Calculated properties

Compound & Symmetry & System & Functional & Remark & Surface energy [J/m²] \\
\hline
MnCo2 & Cmcm & (010) surface, 6.3 Å film & PBEsol+SOC & - & 3.41 \\
RhBaGe$_{3}$ & I4mm, tetragonal & (100) facet, 9.0 Å film & r2SCAN+D3(BJ)-ATM & - & 0.99 \\
ZnCo$_{4}$ & I4/m, tetragonal & (110) facet, 11.8 Å film & MACE-MPA-0 (machine-learned potential) & - & 2.34 \\
PdAuAl4 & P4/mmm & (101) surface, 10.3 Å film & r2SCAN+D3(BJ)-ATM+SOC & doubtful: it includes the strain energy of another functional's geometry & 1.39 \\